DFT-r2SCAN gives an O atom (bonded to 3 Ga at 1.85 to 1.95 Å) (the 4th highest in coupling of 4 such) in a-Ga2O3 (defect-free, melt-quenched sample 7) (remark: such values missed their lab check; a learned potential made the glass) a quadrupole coupling C_Q of ¹⁷O of 5.27 MHz and a field-gradient asymmetry η of 0.33.

PBEsol ΔSCF on r²SCAN+rVV10 geometries gives a C atom (in C2H5S; bonded to 2 H, C and S) of reacted EtSH (split into C2H5S (on Al) and H (on O)) on bare alpha-Al2O3 (1-102) (surface concentration Γ = 0.82 nm⁻²) (remark: not checked against measurements; other products may be lower) a core-level C 1s binding-energy shift (relative to C bonded to 2 H, C and S in gaseous EtSH) of -1.26 eV.